First-principles data

PET-OMAD-S+D3(BJ) (machine-learned potential) predicts that CsCdCl2Br [P4/mmm] has a formation energy of -1.57 eV per atom.